{"formula": "hydroxylated α-Al2O3(0001) (15.3 bridging OH nm⁻²)", "case": "reaction O-H* + O-Ta(OH)4* → (O)2Ta(OH)3* + H2O (condensation; following O-H* + TaCl5 → O-TaCl4* + HCl and then O-TaCl4* + H2O → O-TaCl3(OH)* + HCl and then O-TaCl3(OH)* + H2O → O-TaCl2(OH)2* + HCl and then O-TaCl2(OH)2* + H2O → O-TaCl(OH)3* + HCl and then O-TaCl(OH)3* + H2O → O-Ta(OH)4* + HCl; the grafted Ta is bonded to one O and two OH of the surface), computational cell spanning 1.37 nm^2", "xc": "HSE06-D3(BJ)//r2SCAN+rVV10", "remark": "not checked against measurements", "reaction barrier [eV]": 0.54, "E(TS) − E(adsorbed products) [eV]": 0.11, "overall barrier height including desorption, max(Ej − Ei) over all states i and later states j [eV]": 0.68}
{"formula": "amorphous SiO2 surface with 4.1 OH groups per square nanometer", "case": "reaction O-H* + O-B(NMe2)2* → (O)2B(NMe2)* + HNMe2 (later ligand exchange; following O-H* + B(NMe2)3 → O-B(NMe2)2* + HNMe2; the grafted B is bonded to one O of the surface), computational cell spanning 1.45 nm^2", "xc": "HSE06-D3(BJ)//r2SCAN+rVV10 with a ωB97M-V cluster correction", "remark": "r2SCAN+rVV10 missed its lab check on barriers; one patch of a glass that a learned potential made", "reaction barrier [eV]": 0.61, "E(TS) − E(adsorbed products) [eV]": 0.94}
{"formula": "clean Cu(110)", "case": "reaction H2O → OH* + H* (dissociative adsorption), 1.08 nm² simulation cell", "xc": "rev-vdW-DF2//r2SCAN+rVV10", "remark": "r2SCAN+rVV10 missed its lab check on barriers", "surface reaction barrier from the adsorbed reactant, E_act [eV]": 0.77, "transition-state energy relative to the separated reactants [eV]": 0.31, "Ea,rev [eV]": 0.79}
{"formula": "Si(100)-(2×1) with a monolayer of hydrogen (one H on every dimerized Si)", "case": "reaction Si-H* + AlEt3 → Si-Et* + AlHEt2 (ligand's swap with surface hydrogen), computational cell spanning 1.18 nm^2", "xc": "HSE06-D3(BJ)//r2SCAN+rVV10", "remark": "not checked against measurements", "E(TS) − E(adsorbed reactants) [eV]": 0.95, "transition-state energy relative to the separated reactants [eV]": 0.13, "E(TS) − E(adsorbed products) [eV]": 0.99, "overall barrier height including desorption, max(Ej − Ei) over all states i and later states j [eV]": 0.95}
{"formula": "Cl-covered Ge(001)-2×1", "case": "reaction H(g) + Cl* → HCl(g) (abstraction by a radical) at a surface Sn atom next to Ge, 2.56 nm² cell", "xc": "rev-vdW-DF2//r2SCAN+rVV10", "remark": "r2SCAN+rVV10 missed its lab check on barriers", "surface reaction barrier from the adsorbed reactant, E_act [eV]": 0.01, "transition-state energy relative to the separated reactants [eV]": -0.06, "Ea,rev (from an intermediate) [eV]": 1.58, "energetic span δE, max(Ej − Ei) with state j after state i, desorption included [eV]": 0.29}
{"formula": "OH-covered wurtzite ZnO(0001) with 5.6 bridging OH groups per nm²", "case": "reaction OH* + EtOH → OEt* + H2O (surface group's replacement), 1.08 nm² simulation cell", "xc": "RPBE//r2SCAN+rVV10", "remark": "not checked against measurements; a barrierless path may exist; a higher saddle may lie on the way; a lower path may exist; the polar slab has an unscreened field; the product isn't quite the equation's; the saddle covers only a later part of the step", "Ea from the start of the path [eV]": 0.03, "transition-state energy relative to the separated reactants [eV]": -0.35, "energetic span δE, max(Ej − Ei) with state j after state i, desorption included [eV]": 0.57}
{"formula": "Ge(111) terminated with one H per outermost Ge atom", "case": "etch step (*Ge)GeI3 → *GeI + GeI2(g) (GeI2 leaving; once the site has reacted with 2 HI), in-plane supercell area: 1.25 nm2", "xc": "rev-vdW-DF2//r2SCAN+rVV10", "remark": "r2SCAN+rVV10 missed its lab check on barriers; the saddle may be that of another motion", "kinetic barrier [eV]": 0.41, "reverse activation barrier relative to an intermediate [eV]": 0.41, "highest overall barrier between any state and a later state, with the desorption step counted [eV]": 0.63}
{"formula": "β-Si3N4(0001) with 6.0 OH and 6.0 NH per nm²", "case": "etch step (*N)2SiF2 + HF(g) + H2O(g) → (*N)SiF3 + *NH + H2O(g) (HF breaking the Si-N back bond, with H2O as the proton's relay; once the site has reacted with 1 HF; the site also has a dative bond to *NH2), 1.50 nm² cell", "xc": "r2SCAN+rVV10", "remark": "this method missed its lab check on barriers; a lower path may exist; the saddle may be that of another motion; the surface is metastable, as it has a lower form", "E(TS) − E(adsorbed reactants) [eV]": 1.37, "transition-state energy relative to the separated reactants [eV]": -0.15, "E(TS) − E(adsorbed products) [eV]": 1.26, "maximum energy increase from any state to any later state along the reaction path, counting desorption [eV]": 1.37}